{"formula": "ZnPdIrHf", "sg": "I-4m2, #119", "xc": "DFT-r2SCAN", "absorption of a small sphere in water (400 to 700 nm) [μm²/μm³]": 15, "absorption of a small sphere in water (700 to 1350 nm) [μm²/μm³]": 4.2}
{"formula": "SnPt2Te3", "sg": "P-3m1, #164", "xc": "r2SCAN+rVV10", "states at the Fermi level per eV per atom of its element (Pt 5d)": 0.24, "states at the Fermi level per eV per atom of its element (Sn 5s)": 0.034, "states at the Fermi level per eV per atom of its element (Sn 5p)": 0.79, "states at the Fermi level per eV per atom of its element (Te 5s)": 0.032, "states at the Fermi level per eV per atom of its element (Te 5p)": 0.29}
{"formula": "SnNi8Ca3", "sg": "R3m, #160", "xc": "DFT-r2SCAN", "mean Bader charge (Ca) [e]": 1.25, "mean Bader charge (Ni) [e]": -0.49, "mean Bader charge (Sn) [e]": 0.17}
{"formula": "CuSnF6", "sg": "C2/c", "xc": "r2SCAN+U", "mean Bader basin volume (Cu) [Å³]": 8.7, "mean Bader basin volume (Sn) [Å³]": 9.2, "mean Bader basin volume (F) [Å³]": 14.0}
{"formula": "Th3BSe2", "sg": "C2/m, #12", "xc": "r2SCAN+rVV10", "interband ε2 (3 eV)": 7.1, "interband ε2 (5 eV)": 8.6}
{"formula": "RhHfGe", "sg": "Pnma, #62", "xc": "DFT-r2SCAN", "resistivity times mean free path along worst axis [×10⁻¹⁶ Ω m²]": 22.3}
{"formula": "SrPdPtSn2", "sg": "I-4m2", "xc": "DFT-r2SCAN", "states at Fermi level with spin-orbit coupling [per eV per atom]": 0.49}
{"formula": "LaIrSbO", "sg": "P4/nmm", "xc": "DFT-r2SCAN", "states at the Fermi level per eV per atom of its element (La 5d)": 0.17, "states at the Fermi level per eV per atom of its element (La 4f)": 0.088, "states at the Fermi level per eV per atom of its element (Ir 5d)": 0.38, "states at the Fermi level per eV per atom of its element (Sb 5s)": 0.007, "states at the Fermi level per eV per atom of its element (Sb 5p)": 0.36, "states at the Fermi level per eV per atom of its element (O 2p)": 0.039}
{"formula": "Sn4Pd3MgCa2", "sg": "P-4m2, #115", "xc": "DFT-r2SCAN", "interband ε2 (0.5 eV)": 82, "interband ε2 (0.75 eV)": 33, "interband ε2 (1 eV)": 23, "interband ε2 (1.25 eV)": 19, "interband ε2 (1.5 eV)": 16, "interband ε2 (2 eV)": 7.0}
{"formula": "C5H7N3O3", "sg": "P2_1/c, #14", "xc": "r2SCAN+rVV10", "mean Bader basin volume (C) [Å³]": 8.0, "mean Bader basin volume (H) [Å³]": 5.8, "mean Bader basin volume (O) [Å³]": 15.4, "mean Bader basin volume (N) [Å³]": 11.2}
{"formula": "Au8Ag2V", "sg": "P-1, #2", "xc": "DFT-r2SCAN", "nearest neighbours (Au–Au) [Å]": 2.79, "nearest neighbours (V–Au) [Å]": 2.82, "nearest neighbours (Ag–Au) [Å]": 2.86}
{"formula": "BiSn4Sb2", "sg": "R-3m, #166", "case": "119Sn Mössbauer spectroscopy", "xc": "r2SCAN+rVV10", "mean isomer shift against CaSnO3 or SnO2 [mm/s]": 2.69}
{"formula": "Zr3Ru2Cu", "sg": "P4/mmm", "xc": "DFT-r2SCAN", "width of hyperbolic range [eV]": 0.00, "mean interband ε2 from 800 to 2500 nm": 35}
{"formula": "GaScNiO4", "sg": "Imma, #74", "xc": "r2SCAN+U", "electron density of states mass [m_e]": 0.46, "effective density of conduction states at 300 K [per cm³]": 7.9e+18, "distance to the next conduction band of its spin [eV]": 0.60, "hole mass [m_e]": 2.0, "hole density of states mass [m_e]": 4.6, "effective density of valence states at 300 K [per cm³]": 2.4e+20}
{"formula": "Sc2Ni3Ru", "sg": "P63/mmc", "case": "99Ru Mössbauer spectrum", "xc": "DFT-r2SCAN", "isomer shift against Ru metal (Ru) [mm/s]": 0.13, "quadrupole coupling (Ru) [mm/s]": -0.17, "field gradient Vzz (Ru) [×10²¹ V/m²]": -2.23, "field gradient's asymmetry (Ru)": 0.00}
{"formula": "Zn3AuIr2Y3", "sg": "P-62m, #189", "xc": "DFT-r2SCAN", "absorption of a small sphere in water (400 to 700 nm) [μm²/μm³]": 16, "absorption of a small sphere in water (700 to 1350 nm) [μm²/μm³]": 4.6}